Simulation summary

With r²SCAN, we obtain for Ru<sub>5</sub>Sc<sub>6</sub>Sb [Immm] a N(E<sub>F</sub>) of 0.33 per eV per atom.